Calculated properties

bare, distorted (100) surface of cubic TaN, surface N atom (bonded to 2 Ta, and to C of the adsorbate; 0.7 Å above the adsorbate-free surface's top heavy atom) beside intact adsorbed CO2, at a coverage of 0.65/nm² | r²SCAN+rVV10 (remark: the thin slab distorts; the surface is metastable, as it has a lower form; a bond of the surface opens) | shortest N-Ta bond distance 2.07 Å | maximum bond distance r_max(N–Ta) 2.09 Å | r(N_surf–C_ads) 1.41 Å